Simulation summary

| Compound | Space group | Functional | Result |
|---|---|---|---|
| Rb$_{2}$SrPbSb$_{2}$ | Ibam, orthorhombic | r²SCAN+rVV10 | mean Bader charge on rubidium atoms 0.74 e; mean Bader charge on strontium atoms 1.32 e; mean Bader charge on lead atoms 0.19 e; mean Bader charge on antimony atoms -1.50 e |
| wurtzite beryllium selenide | - | DFT-r2SCAN | mean Bader charge on beryllium atoms 1.64 e; mean Bader charge on selenium atoms -1.64 e |
| AuTiF$_{6}$ | P$\bar{1}$, triclinic | r²SCAN+U+rVV10 | mean Bader charge on gold atoms 1.32 e; mean Bader charge on titanium atoms 2.57 e; mean Bader charge on fluorine atoms -0.65 e |
| VNi$_{3}$Zn$_{2}$ | P4/mmm, tetragonal | DFT-r2SCAN | mean Bader charge on vanadium atoms 0.88 e; mean Bader charge on nickel atoms -0.43 e; mean Bader charge on zinc atoms 0.20 e |
| C$_{17}$H$_{13}$FO$_{2}$ | P$\bar{1}$, triclinic | r²SCAN+rVV10 | mean Bader charge on carbon atoms 0.10 e; mean Bader charge on hydrogen atoms 0.11 e; mean Bader charge on oxygen atoms -1.18 e; mean Bader charge on fluorine atoms -0.70 e |
| FrV(PO$_{4}$)$_{2}$ | C2/m, monoclinic | r²SCAN+U | mean Bader charge on francium atoms 0.94 e; mean Bader charge on vanadium atoms 2.50 e; mean Bader charge on phosphorus atoms 3.88 e; mean Bader charge on oxygen atoms -1.40 e |
| Sr$_{2}$Zn$_{7}$Ga | P$\bar{4}$m2, tetragonal | DFT-r2SCAN | mean Bader charge on strontium atoms 1.37 e; mean Bader charge on zinc atoms -0.34 e; mean Bader charge on gallium atoms -0.33 e |
| Nb$_{2}$Pd$_{8}$As | Immm, orthorhombic | DFT-r2SCAN | mean Bader charge on niobium atoms 1.50 e; mean Bader charge on palladium atoms -0.40 e; mean Bader charge on arsenic atoms 0.18 e |
| Cu6FeTiSe8 | P-42m | DFT-r2SCAN | mean Bader charge on copper atoms 0.42 e; mean Bader charge on iron atoms 0.87 e; mean Bader charge on titanium atoms 1.58 e; mean Bader charge on selenium atoms -0.62 e |
| NaTl2TmF6 | C2/m | DFT-r2SCAN | mean Bader charge on sodium atoms 0.90 e; mean Bader charge on thallium atoms 0.87 e; mean Bader charge on thulium atoms 2.32 e; mean Bader charge on fluorine atoms -0.83 e |
| ordered Sr$_{0.5}$Ca$_{0.5}$AgCl$_{3}$ | R3, rhombohedral | r²SCAN+rVV10 | mean Bader charge on silver atoms 0.61 e; mean Bader charge on strontium atoms 1.64 e; mean Bader charge on calcium atoms 1.61 e; mean Bader charge on chlorine atoms -0.74 e |
| B19′ ZrCu | - | DFT-r2SCAN | mean Bader charge on zirconium atoms 1.25 e; mean Bader charge on copper atoms -1.25 e |
| V$_{5}$W$_{11}$ | P4/mmm, tetragonal | DFT-r2SCAN | mean Bader charge on vanadium atoms 0.81 e; mean Bader charge on tungsten atoms -0.37 e |
| Rb$_{2}$MgZr$_{2}$Te$_{6}$ | C2/m, monoclinic | r²SCAN+rVV10 | mean Bader charge on rubidium atoms 0.79 e; mean Bader charge on magnesium atoms 1.65 e; mean Bader charge on zirconium atoms 1.86 e; mean Bader charge on tellurium atoms -1.16 e |
| YRhZnSi$_{2}$ | I$\bar{4}$m2, tetragonal | DFT-r2SCAN | mean Bader charge on yttrium atoms 1.70 e; mean Bader charge on rhodium atoms -1.07 e; mean Bader charge on zinc atoms 0.18 e; mean Bader charge on silicon atoms -0.40 e |
| ZnHfN$_{2}$ | I$\bar{4}$2d, tetragonal | DFT-r2SCAN | mean Bader charge on zinc atoms 1.08 e; mean Bader charge on hafnium atoms 2.30 e; mean Bader charge on nitrogen atoms -1.69 e |
| Sc$_{2}$VO$_{5}$ | C2, monoclinic | r²SCAN+U | mean Bader charge on scandium atoms 2.11 e; mean Bader charge on vanadium atoms 2.19 e; mean Bader charge on oxygen atoms -1.28 e |
| Na3Fe(SO4)3 | R-3 | r²SCAN+U | mean Bader charge on sodium atoms 0.91 e; mean Bader charge on iron atoms 2.06 e; mean Bader charge on sulfur atoms 4.08 e; mean Bader charge on oxygen atoms -1.42 e |
| UFe8Al4 | I4/mmm | DFT-r2SCAN | mean Bader charge on uranium atoms 1.28 e; mean Bader charge on iron atoms -0.56 e; mean Bader charge on aluminum atoms 0.80 e |
| C$_{17}$H$_{12}$FNO | P$\bar{1}$, triclinic | r²SCAN+rVV10 | mean Bader charge on carbon atoms 0.12 e; mean Bader charge on hydrogen atoms 0.11 e; mean Bader charge on oxygen atoms -1.25 e; mean Bader charge on nitrogen atoms -1.34 e; mean Bader charge on fluorine atoms -0.70 e |
| Ca2NiAuN | P4/mmm | DFT-r2SCAN | mean Bader charge on calcium atoms 1.40 e; mean Bader charge on nickel atoms 0.07 e; mean Bader charge on gold atoms -1.31 e; mean Bader charge on nitrogen atoms -1.56 e |
| tantalum (Ta) | P6$_{3}$/mmc, hexagonal | DFT-r2SCAN | mean Bader charge on tantalum atoms 0.00 e |
| Fe3Sb2O4Br4 | Cmce | r²SCAN+U+rVV10 | mean Bader charge on iron atoms 1.36 e; mean Bader charge on antimony atoms 1.93 e; mean Bader charge on oxygen atoms -1.32 e; mean Bader charge on bromine atoms -0.67 e |
| Rb$_{4}$AgAuAs$_{2}$ | C2/m, monoclinic | r²SCAN+rVV10 | mean Bader charge on rubidium atoms 0.73 e; mean Bader charge on silver atoms -0.19 e; mean Bader charge on gold atoms -0.60 e; mean Bader charge on arsenic atoms -1.07 e |